When Ba2Zn15Al2 (#166) is calculated with r²SCAN, the Vzz(Ba) is 1.00 ×10²¹ V/m², the EFG asymmetry (Ba) is 0.00, the absolute value of eQV_zz/h at the barium nucleus is 5.71 MHz, the highest NQR transition frequency for Ba is 2.85 MHz, the Vzz(Al) is -1.69 ×10²¹ V/m² and the EFG asymmetry (Al) is 0.00.
When Na2ZnAlF7 (Imma) is calculated with r²SCAN, the Vzz(Zn) is -2.54 ×10²¹ V/m², the EFG asymmetry (Zn) is 0.14, the absolute value of eQV_zz/h at the zinc nucleus is 7.48 MHz, the highest NQR transition frequency for Zn is 2.24 MHz, the Vzz(Al) is 0.58 ×10²¹ V/m² and the EFG asymmetry (Al) is 0.29.
When CsK2BP2 (C2/c) is calculated with r2SCAN+rVV10, the Vzz(P) is -1.90 ×10²¹ V/m² and the EFG asymmetry (P) is 0.37.
When NaY(CO3)2 (#15) is calculated with r²SCAN, the Vzz(C) is 3.03 ×10²¹ V/m² and the EFG asymmetry (C) is 0.29.
When La2PtAu3Ge4 (P-4m2) is calculated with r²SCAN, the Vzz(La) is 2.31 ×10²¹ V/m², the EFG asymmetry (La) is 0.69, the absolute value of eQV_zz/h at the lanthanum nucleus is 11.5 MHz and the highest NQR transition frequency for La is 2.34 MHz.
When CaLa2SnO6 (R-3) is calculated with r²SCAN, the Vzz(Ca) is 2.84 ×10²¹ V/m², the EFG asymmetry (Ca) is 0.00, the absolute value of eQV_zz/h at the calcium nucleus is 2.80 MHz, the highest NQR transition frequency for Ca is 0.600 MHz, the Vzz(La) is 20.3 ×10²¹ V/m² and the EFG asymmetry (La) is 0.00.
We ran r²SCAN on Hf2ZrGeO8 (I-42m) and found that its Vzz(Hf) is 25.4 ×10²¹ V/m², its EFG asymmetry (Hf) is 0.00, its absolute value of eQV_zz/h at the hafnium nucleus is 2070 MHz, its highest NQR transition frequency for Hf is 444 MHz, its Vzz(Zr) is -7.41 ×10²¹ V/m² and its EFG asymmetry (Zr) is 0.00.
When Ca2BeSi2O7 (#113) is calculated with r²SCAN, the Vzz(Ca) is -2.48 ×10²¹ V/m², the EFG asymmetry (Ca) is 0.38, the absolute value of eQV_zz/h at the calcium nucleus is 2.45 MHz, the highest NQR transition frequency for Ca is 0.517 MHz, the Vzz(Be) is 0.139 ×10²¹ V/m² and the EFG asymmetry (Be) is 0.00.
When LaRu2Si2 (#139) is calculated with r²SCAN, the Vzz(La) is -19.7 ×10²¹ V/m², the EFG asymmetry (La) is 0.00, the absolute value of eQV_zz/h at the lanthanum nucleus is 98.3 MHz, the highest NQR transition frequency for La is 21.1 MHz, the Vzz(Ru) is 5.79 ×10²¹ V/m² and the EFG asymmetry (Ru) is 0.00.
We ran r²SCAN on Ba3Zn3Ga2 (#63) and found that its Vzz(Ga) is -2.23 ×10²¹ V/m², its EFG asymmetry (Ga) is 0.48, its absolute value of eQV_zz/h at the gallium nucleus is 9.23 MHz and its highest NQR transition frequency for Ga is 4.79 MHz.
When Ba3Zn2Bi4 (#12) is calculated with r2SCAN+rVV10, the Vzz(Zn) is 1.08 ×10²¹ V/m², the EFG asymmetry (Zn) is 0.55, the absolute value of eQV_zz/h at the zinc nucleus is 3.20 MHz and the highest NQR transition frequency for Zn is 0.911 MHz.
When CaSn3O(PO4)3 (#11) is calculated with r²SCAN, the Vzz(Ca) is -5.44 ×10²¹ V/m², the EFG asymmetry (Ca) is 0.51, the absolute value of eQV_zz/h at the calcium nucleus is 5.37 MHz and the highest NQR transition frequency for Ca is 1.12 MHz.
We ran r²SCAN on ScMnFe (#74) and found that its Vzz(Sc) is 0.84 ×10²¹ V/m², its EFG asymmetry (Sc) is 0.81, its absolute value of eQV_zz/h at the scandium nucleus is 4.44 MHz, its highest NQR transition frequency for Sc is 0.886 MHz, its Vzz(Mn) is -2.95 ×10²¹ V/m² and its EFG asymmetry (Mn) is 0.22.
When Hf4N5 (I4/m) is calculated with r²SCAN, the Vzz(Hf) is -13.6 ×10²¹ V/m², the EFG asymmetry (Hf) is 0.93, the absolute value of eQV_zz/h at the hafnium nucleus is 1112 MHz and the highest NQR transition frequency for Hf is 216 MHz.
When Mn22AlC6 (Fm-3m) is calculated with r²SCAN, the Vzz(Al) is -0.09 ×10²¹ V/m², the EFG asymmetry (Al) is 0.00, the absolute value of eQV_zz/h at the aluminum nucleus is 0.310 MHz, the highest NQR transition frequency for Al is 0.093 MHz, the Vzz(C) is 0.81 ×10²¹ V/m² and the EFG asymmetry (C) is 0.38.
We ran r2SCAN+rVV10 on C13H13ClCuN2O2 (#2) and found that its Vzz(Cu) is -3.95 ×10²¹ V/m², its EFG asymmetry (Cu) is 0.92, its absolute value of eQV_zz/h at the copper nucleus is 21.0 MHz, its highest NQR transition frequency for Cu is 11.9 MHz, its Vzz(Cl) is 12.5 ×10²¹ V/m² and its EFG asymmetry (Cl) is 0.26.